First-principles data

Calculations on neutral Zr_Bi in tetragonal HfZrBi intermetallic [I4mm] (27-atom cell, chemical potentials of the pure elements) with OFR2 (remark: doubtful: it includes the strain energy of another functional's geometry) yield a formation energy of 1.36 eV.

Calculations on neutral V_Al in cubic Rh₇Al intermetallic [Fm3̄m] (Al-rich limit, 32-atom supercell) with PET-MAD-S 1.6 (machine-learned potential) yield a formation energy of 3.82 eV.

With DFT-HSE06, we obtain for a neutral Y vacancy (site 4 of 4) in Y8C4Bi [C2/m] (26-atom cell, from the pure elements) (remark: doubtful: it includes the strain energy of another functional's geometry) a formation energy of 3.02 eV.

With vdW-DF-cx, we obtain for neutral V_O (site 8 of 8) in triclinic CsH₅P₂O₈ [P1̄] (32-atom cell, chemical potentials of the pure elements) (remark: doubtful: it includes the strain energy of another functional's geometry) a formation energy of 3.25 eV.

With DFT-r2SCAN, we obtain for a neutral Nb vacancy (site 1 of 3) in Nb5Ir7 [Pmm2] (24-atom cell, Ir-rich) a formation energy of 1.18 eV.

Calculations on neutral S_Se in rhombohedral Bi₄SeS₂ [R3̄m] (28-atom cell, chemical potentials of the pure elements) with r2SCAN+D3(BJ) yield a formation energy of -0.06 eV.

With r2SCAN+rVV10, we obtain for neutral V_Cu in tetragonal AgCu₂Zn₃ intermetallic [P4/mmm] (24-atom cell, chemical potentials of the pure elements) a formation energy of 0.74 eV.

With DFT-PBEsol, we obtain for neutral As_Se in a sheet of Te₂As₂Se (60-atom cell, chemical potentials of the pure elements) a formation energy of 1.14 eV.

Calculations on a neutral Pd-on-Sn antisite in ZrPdSn [P63/mmc] (36-atom cell, from the pure elements) with BEEF-vdW (remark: doubtful: it includes the strain energy of another functional's geometry) yield a formation energy of -0.23 eV.

With DFT (LDA), we obtain for neutral V_S (next to 3 Mg and 3 Y) in trigonal magnesium yttrium sulfide MgY₂S₃ [P3̄m1] (24-atom cell, chemical potentials of the pure elements) (remark: doubtful: it includes the strain energy of another functional's geometry) a formation energy of 4.55 eV.

Calculations on neutral Inᵢ in triclinic In₂Ga₂Se₅Te [P1] (30-atom cell, chemical potentials of the pure elements) with r2SCAN+rVV10 (remark: doubtful: it includes the strain energy of another functional's geometry) yield a formation energy of 0.77 eV.

With DFT-r2SCAN, we obtain for neutral V_Zr in orthorhombic Hf₂Zr₂Al₃ intermetallic [Cmmm] (28-atom cell, chemical potentials of the pure elements) a formation energy of 4.12 eV.

Calculations on neutral V_Cd in orthorhombic Cd₂Zn₂SSe₃ [Amm2] (32-atom cell, chemical potentials of the pure elements) with DFT (LDA) (remark: doubtful: it includes the strain energy of another functional's geometry) yield a formation energy of 3.46 eV.

Calculations on neutral V_Ge (site 1 of 4) in monoclinic Sn₃Ge₄SeTe₆ [Cm] (42-atom cell, chemical potentials of the pure elements) with DFT-HSE06 (remark: doubtful: it includes the strain energy of another functional's geometry) yield a formation energy of -0.08 eV.

Calculations on neutral Zn_Cd in cubic cadmium zinc selenide Cd₃ZnSe₄ [P4̄3m] (32-atom cell, chemical potentials of the pure elements) with DFT-r2SCAN yield a formation energy of -0.11 eV.

Calculations on neutral B_Ir in hexagonal hafnium iridium boride HfIr₃B₄ [P6₃/m] (32-atom cell, chemical potentials of the pure elements) with rev-vdW-DF2 (remark: doubtful: it includes the strain energy of another functional's geometry) yield a formation energy of 2.60 eV.

Calculations on a neutral B vacancy (site 3 of 3) in Ta3W3B4 [C2] (30-atom cell, from the pure elements) with SOGGA11 (remark: doubtful: it includes the strain energy of another functional's geometry) yield a formation energy of 1.71 eV.

With DFT-PBEsol, we obtain for neutral V_Ge (site 1 of 4) in tetragonal Ge₇Si [P4̄m2] (Si-rich limit, 32-atom supercell) (remark: doubtful) a formation energy of 2.67 eV.

With MS0, we obtain for neutral V_Hf in hexagonal Hf₂CSb [P6₃/mmc] (32-atom cell, chemical potentials of the pure elements) (remark: doubtful: it includes the strain energy of another functional's geometry) a formation energy of 3.73 eV.

Calculations on a neutral Ga vacancy in a sheet of GaSF (48-atom cell, from the pure elements) with DFT-r2SCAN yield a formation energy of 6.50 eV.

With DFT-HSE06, we obtain for neutral V_P in orthorhombic lithium manganese phosphate (LiMnPO₄) [Cmcm] (28-atom cell, chemical potentials of the pure elements) (remark: not the ground state; doubtful: it includes the strain energy of another functional's geometry) a formation energy of 11.33 eV.

Calculations on neutral Zn_Pt in tetragonal Pt₂PdZn₄ intermetallic [I4/mmm] (28-atom cell, chemical potentials of the pure elements) with vdW-DF-cx (remark: doubtful: it includes the strain energy of another functional's geometry) yield a formation energy of 1.28 eV.

Calculations on a neutral Sb-on-P antisite (site 3 of 4) in Ga3Al3P4Sb2 [Cm] (36-atom cell, from the pure elements) with PET-OMat-S (machine-learned potential) yield a formation energy of 0.86 eV.

With DFT (LDA), we obtain for neutral Cᵢ in orthorhombic Ca₃Pd₂Au intermetallic [Cmmm] (24-atom cell, chemical potentials of the pure elements) (remark: doubtful: it includes the strain energy of another functional's geometry) a formation energy of 1.76 eV.